Simulation summary

potassium cadmium arsenide (K4CdAs2) [R-3m, no. 166], cell parameters taken from K4ZnAs2 by PET-MAD-S 1.6 (machine-learned potential) → elastic stiffness coefficient c44 1.77 GPa, ν_VRH 0.375, longitudinal acoustic velocity (polycrystalline average) 3.161 km s⁻¹, polycrystalline transverse sound velocity 1.412 km s⁻¹, Debye temperature Θ_D from the average sound velocity 143.4 K
cadmium gold aluminum selenide (CdAuAlSe4) [R3m, no. 160] by PBEsol → average volume per atom 25 Å³ per atom
calcium lanthanum carbide (CaLaC12) [P4/mmm, no. 123], cell parameters taken from SrLaC12 by optB88-vdW → electronic DOS in a window of about ±0.4 eV centered on the Fermi energy 0.615 states/eV per atom
magnesium copper oxide (MgCu3O4) [I4mm, no. 107] by rev-vdW-DF2 → ΔH_f -1.0 eV per atom
zirconium nitride (ZrN) [P63/mmc, no. 194], -3% axial strain in the [1-100] direction by PW91 → calculated band gap E_g 0.0 eV [lab value: unstrained ZrN (NaCl type, Fm-3m): band gap = 0 eV (a metal, no gap)]
AsBrZr, two-dimensional structure, in-plane uniaxial ε = -1.2%, ⊥ shortest lattice translation by PBE0@PBE → calculated band gap E_g 2.9 eV
scandium gallium aluminum arsenide (ScGa3Al2As6) [P3m1, no. 156] by r²SCAN (remark: doubtful: it includes the strain energy of another functional's geometry) → ΔH_f -0.6 eV per atom
AlCsO4Si [P1, no. 1] by LDA → energy relative to the Pna21 ordering 56.63 meV atom⁻¹
Ca2Ag3Ga3 intermetallic [Pm, no. 6], under biaxial strain of +3% in the (010) plane by vdW-DF2 → electronic DOS in a window of about ±0.2 eV centered on the Fermi energy 0.509 states/eV per atom
ordered In0.5Ga0.5P [Amm2, no. 38] by LDA (remark: doubtful: it includes the strain energy of another functional's geometry) → energy relative to the Pmn21 ordering 10.33 meV atom⁻¹
ordered Ta0.25Nb0.75C [Cmmm, no. 65], under biaxial strain of +2% in the (001) plane by PBE → a-axis lattice constant 6.463 Å, b-axis lattice constant 9.146 Å, lattice parameter c 3.133 Å, ρ 9.104 g/cc, mean nearest-neighbor separation 2.248 Å, d_min(C–first shell) 2.239 Å
Ta2Nb4Mn6Ni intermetallic [R-3m, no. 166] by PBE → calculated band gap on the k-point mesh, which may exceed the true gap (0 if below 0.1 eV) 0.00 eV